Computed values

[LC-ωPBE-D3(BJ)/SMD//B3LYP-D4 with no outer waters] the aqueous equilibrium [Al(SO4)(H2O)5]⁺ + SO4²⁻ ⇌ [Al(SO4)2(H2O)4]⁻ + H2O, ligand, in any protonation state: sulfate (remark: the same calculation in ωB97M-V/SMD missed its lab check; the method's mean absolute error on like measurements is 8.8 log units): log K for binding at 25 °C = 13.5
[PBEsol ΔSCF on r2SCAN+rVV10 geometries] bare (0001) surface of α-Al2O3, C atom (bonded to H, O and 2 C) of intact adsorbed AlMe2(OiPr), surface coverage 0.73 nm⁻² (remark: its lab check passed, but had no case like this; at best metastable, as a reacted form is lower): C 1s BE (vs. E_vac of the adsorbate-free surface, one-point calibration to experiment) = 292.06 eV
[rev-vdW-DF2 on r2SCAN+rVV10 geometries] one Fe atom on free-standing graphene with a V_1 defect (single C vacancy) (remark: the same calculation in r2SCAN+rVV10 missed its lab check): binding energy at the most stable site, relative to the free atom (positive = bound) = 7.16 eV, energy relative to an adatom on the pristine sheet at its deepest site = -6.62 eV
[r2SCAN-D4//ωB97X-D3(BJ)] gas-phase dissociative electron attachment e⁻ + Si(nPr) → Si⁻ + nPr (remark: not checked against measurements): thermodynamic threshold (T = 0 K) = 1.13 eV